{"compound": "Na2HgO2", "space_group": "I4/mmm", "system": "(110) face", "method": "r2SCAN meta-GGA", "ionization energy [eV]": 5.0}
{"compound": "LiScGeS4", "space_group": "Pnma", "method": "r²SCAN+rVV10", "density [g/cm³]": 2.94, "energy above competing phases [meV/atom]": 30, "cohesive energy [eV/atom]": 4.47}